| compound | case | theory | carbon-zirconium distance in the transition-state geometry, for the bond that forms [Å] | boron-fluorine distance in the transition-state geometry, for the bond that forms [Å] | B-C separation at the saddle point (bond broken in the reaction) [Å] | F-Zr separation at the saddle point (bond broken in the reaction) [Å] | lower bound on the imaginary frequency of the transition state [cm^-1] |
|---|---|---|---|---|---|---|---|
| β-ZrF4(-111) | ligand transfer F* + B(CH3)3 → CH3* + BF(CH3)2, which hands CH3 to a top Zr atom (originally bonded to 6 F), 1.80 nm² cell | r2SCAN+rVV10 | 2.30 | 1.43 | 2.39 | 2.19 | 142 |